First-principles data

Within DFT-r2SCAN, Mo2Hf (space group No. 194) (cell and coordinates from the r²SCAN meta-GGA) is found to have a G/A (ballistic) across (0001) of 0.420 ×10¹⁵ S/m², a G/A (ballistic) across (10-10) of 0.499 ×10¹⁵ S/m², a G/A (ballistic) across (11-20) of 0.504 ×10¹⁵ S/m² and a G/A (ballistic) across (10-11) of 0.508 ×10¹⁵ S/m².
PdAl (space group P213) was studied in DFT-HSE06 (remark: not checked against measurements), where its G/A (ballistic) across (001) equals 0.414 ×10¹⁵ S/m², its G/A (ballistic) across (110) equals 0.402 ×10¹⁵ S/m², its G/A (ballistic) across (111) equals 0.417 ×10¹⁵ S/m² and its mean ballistic G/A, averaged over all planes equals 0.412 ×10¹⁵ S/m².
Within TASK, GaAuLi2 (space group No. 216) (remark: not checked against measurements) is found to have a G/A (ballistic) across (001) of 0.842 ×10¹⁵ S/m², a G/A (ballistic) across (110) of 0.819 ×10¹⁵ S/m², a G/A (ballistic) across (111) of 0.834 ×10¹⁵ S/m² and a mean ballistic G/A, averaged over all planes of 0.830 ×10¹⁵ S/m².
Within LAK, LaIr2Ge2 (space group P4/nmm) (r2SCAN structure) is found to have a G/A (ballistic) across (001) of 0.190 ×10¹⁵ S/m², a G/A (ballistic) across (100) of 0.544 ×10¹⁵ S/m², a G/A (ballistic) across (110) of 0.529 ×10¹⁵ S/m², a G/A (ballistic) across (101) of 0.517 ×10¹⁵ S/m² and a G/A (ballistic) across (111) of 0.514 ×10¹⁵ S/m².